Calculated properties

At the GGA-PBEsol level, the band of the bend of OH bonded to Si (mixed with the Si-O stretch of OH bonded to Si; motion of the slab's own bonds; one mode per cell) at the reacting site before the step B-O-H* + Hf(NMe2)4 → B-O-Hf(NMe2)3* + HNMe2 (earlier: BCl3 binds at O-H and loses Cl as HCl, then H2O replaces the grafted group's Cl with OH, releasing HCl (twice)) on SiO2(101) (α-cristobalite, 4.9 single silanols/nm²) (in-plane cell area of 1.6 nm²) (remark: such values missed their lab check in r2SCAN+rVV10) shows a ν̃_harm of 867 1/cm. At the GGA-PBEsol level, the band of the bend of OH bonded to two Hf (the lower in wavenumber of 2 such; 2 modes per cell) at the reacting site after the step O-H* + MoOCl4 → O-MoOCl3* + HCl on hydroxylated m-HfO2(-111) (2.3 terminal OH and 2.3 μ-OH per nm²) (in-plane cell area of 1.3 nm²) (remark: such values missed their lab check in r2SCAN+rVV10; other bonds also changed, which the equation doesn't show; the product may have lower forms; less sure, as it couples to atoms that were held) shows an intensity-weighted ⟨ν̃_harm⟩ of 845 1/cm. At the rev-vdW-DF2 level, the band of the bend of OH bonded to Ga and In (the lower in wavenumber of 2 such; one mode per cell) at the reacting site after the step O-ZrCl3* + H2O → O-ZrCl2(OH)* + HCl (earlier: ZrCl4 binds at O-H and loses Cl as HCl) on a-InGaZnO4 surface at a coverage of 6.9 OH/nm² (in-plane cell area of 1.2 nm²) (remark: such values missed their lab check in r2SCAN+rVV10; one small patch, and a learned potential made the glass; other bonds also changed, which the equation doesn't show; the product may have lower forms) shows a ν̃_harm of 835 1/cm. According to rev-vdW-DF2, the band of the Mo-O stretch of O bonded to Ga and Mo (one mode per cell) at the reacting site after the step MoO2Cl2 → MoO2Cl* + Cl* on GaN(10-10) (bare) (in-plane cell area of 1.0 nm²) (remark: the product may have lower forms) has a ν̃_harm of 778 1/cm. According to rev-vdW-DF2, the band of the scissor of CH2 bonded to C and Zn (one mode per cell) at the reacting site after the step ZnEt2 → ZnEt* + Et* on Ru(0001), with a quarter layer of O in hcp hollows (2×2) (1.0 nm² cell) (remark: such values missed their lab check in r2SCAN+rVV10; the product may have lower forms) has a ν̃_harm of 1400 1/cm.